DFT results

Q: What does r2SCAN+U and HSE06 give for CaMn3Sn4O12 (Im-3) (remark: has imaginary modes)?
A: The electronic permittivity is 4.06, the refractive index is 2.01, the birefringence is 0.000, the reflectance below the gap is 0.113, the electronic polarisability is 28.7 Å³ per formula unit and the highest polar longitudinal frequency is 730 cm-1.

Task: estimate the r2SCAN and HSE06 result for YbMoO4Cl (P-1).
Answer: electronic permittivity 3.44, ionic permittivity 5.41, refractive index 1.85, birefringence 0.071, reflectance below the gap 0.089 and electronic polarisability 12.7 Å³ per formula unit

Q: What does DFT-HSE06 give for Rb2PO3F (Pnma)?
A: The electronic permittivity is 2.19, the refractive index is 1.48, the birefringence is 0.024, the reflectance below the gap is 0.038 and the electronic polarisability is 8.61 Å³ per formula unit.

Q: What does r2SCAN and HSE06 give for Cr3AlZn2S8 (R-3m)?
A: The electronic permittivity is 6.99, the ionic permittivity is 3.27, the refractive index is 2.64, the birefringence is 0.078, the reflectance below the gap is 0.204 and the electronic polarisability is 39.8 Å³ per formula unit.

Q: What does DFT-HSE06 give for IrZnF6 (R-3)?
A: The electronic permittivity is 2.67, the refractive index is 1.63, the birefringence is 0.026, the reflectance below the gap is 0.058 and the electronic polarisability is 8.47 Å³ per formula unit.

Task: estimate the r2SCAN and r2SCAN+rVV10 result for PbS (Pnma).
Answer: electronic permittivity 11.6, ionic permittivity 37.1, refractive index 3.40, birefringence 0.406, reflectance below the gap 0.297 and electronic polarisability 9.74 Å³ per formula unit
Experiment gives PbS (Fm-3m) a refractive index of 4.01 (at 10000 nm). Experiment gives PbS (rock-salt, Fm-3m) an electronic permittivity of 18.4.

Q: What does DFT-HSE06 give for Ba2AgTeO6 (I4/m)?
A: The electronic permittivity is 5.38, the refractive index is 2.32, the birefringence is 0.416, the reflectance below the gap is 0.158 and the electronic polarisability is 20.9 Å³ per formula unit.

Task: estimate the r2SCAN and r2SCAN+rVV10 result for Sn2SeS (P2_1/m).
Answer: electronic permittivity 13.9, ionic permittivity 15.4, refractive index 3.72, birefringence 0.254, reflectance below the gap 0.332 and electronic polarisability 20.1 Å³ per formula unit

Q: What does DFT-r2SCAN give for MgSO4 (Cmcm)?
A: The electronic permittivity is 2.51, the ionic permittivity is 3.92, the refractive index is 1.58, the birefringence is 0.013, the reflectance below the gap is 0.051 and the electronic polarisability is 5.28 Å³ per formula unit.
Measurements on it find a refractive index of 1.56 (orthorhombic, at 589 nm, single value).

Q: What does r2SCAN and r2SCAN+rVV10 give for Ca2SrBa3S6 (C2/m)?
A: The electronic permittivity is 4.53, the ionic permittivity is 7.44, the refractive index is 2.13, the birefringence is 0.013, the reflectance below the gap is 0.130 and the electronic polarisability is 43.8 Å³ per formula unit.

Task: estimate the r2SCAN and r2SCAN+rVV10 result for NaH2AsO4·H2O (P2_1/m).
Answer: electronic permittivity 2.40, ionic permittivity 3.15, refractive index 1.55, birefringence 0.035, reflectance below the gap 0.047 and electronic polarisability 8.40 Å³ per formula unit
When NaH2AsO4(H2O)1 (orthorhombic) is measured, the refractive index is 1.5535 (at 589 nm).

Task: estimate the DFT-HSE06 result for TaInSr2O6 (Fm-3m).
Answer: electronic permittivity 3.88, refractive index 1.97, birefringence 0.000, reflectance below the gap 0.106 and electronic polarisability 16.0 Å³ per formula unit

Q: What does DFT-HSE06 give for In3O3N (R-3m)?
A: The electronic permittivity is 4.79, the refractive index is 2.19, the birefringence is 0.054, the reflectance below the gap is 0.139 and the electronic polarisability is 12.8 Å³ per formula unit.

Q: What does DFT-HSE06 give for PdK2CsF5 (P4/mbm)?
A: The electronic permittivity is 2.27, the refractive index is 1.51, the birefringence is 0.014, the reflectance below the gap is 0.041 and the electronic polarisability is 11.8 Å³ per formula unit.

Task: estimate the DFT-HSE06 result for Ca2B2O5 (P2_12_12_1).
Answer: electronic permittivity 2.67, refractive index 1.63, birefringence 0.067, reflectance below the gap 0.058 and electronic polarisability 9.21 Å³ per formula unit

Q: What does DFT-HSE06 give for Ti2MgO5 (Cmc2_1)?
A: The electronic permittivity is 4.41, the refractive index is 2.10, the birefringence is 0.107, the reflectance below the gap is 0.126 and the electronic polarisability is 11.5 Å³ per formula unit.
In experiments on Ti2MgO5 (Cmcm), the refractive index is 2.11 (at 589 nm, least principal value).

Q: What does DFT-HSE06 give for CsAg(NO3)2 (C2/m)?
A: The electronic permittivity is 2.49, the refractive index is 1.58, the birefringence is 0.117, the reflectance below the gap is 0.050 and the electronic polarisability is 12.5 Å³ per formula unit.

Task: estimate the DFT-HSE06 result for AgPSe3F6 (C2/m).
Answer: electronic permittivity 3.35, refractive index 1.83, birefringence 0.181, reflectance below the gap 0.086 and electronic polarisability 18.6 Å³ per formula unit

Q: What does r2SCAN+U and HSE06 give for FeMnMg14O16 (Pmmm)?
A: The electronic permittivity is 3.20, the ionic permittivity is 7.52, the refractive index is 1.79, the birefringence is 0.020, the reflectance below the gap is 0.080 and the electronic polarisability is 30.7 Å³ per formula unit.

Q: What does r2SCAN and r2SCAN+rVV10 give for C6H12Li2O12S2 (P-1)?
A: The electronic permittivity is 2.68, the ionic permittivity is 2.27, the refractive index is 1.64, the birefringence is 0.241, the reflectance below the gap is 0.058 and the electronic polarisability is 25.7 Å³ per formula unit.

Q: What does DFT-HSE06 give for Sr2ZnSi2O7 (P-421m)?
A: The electronic permittivity is 2.74, the refractive index is 1.65, the birefringence is 0.007, the reflectance below the gap is 0.061 and the electronic polarisability is 14.5 Å³ per formula unit.

Q: What does r2SCAN+U and HSE06 give for WMn3O6 (R-3)?
A: The electronic permittivity is 4.75, the ionic permittivity is 24.7, the refractive index is 2.18, the birefringence is 0.021, the reflectance below the gap is 0.138 and the electronic polarisability is 15.8 Å³ per formula unit.

Task: estimate the r2SCAN+rVV10 and HSE06 result for CrSiS3 (R-3).
Answer: electronic permittivity 6.86, ionic permittivity 1.83, refractive index 2.62, birefringence 0.637, reflectance below the gap 0.200 and electronic polarisability 14.9 Å³ per formula unit

Task: estimate the DFT-HSE06 result for SnFeLaSrO6 (Pc).
Answer: electronic permittivity 4.45, refractive index 2.11, birefringence 0.017, reflectance below the gap 0.127 and electronic polarisability 16.4 Å³ per formula unit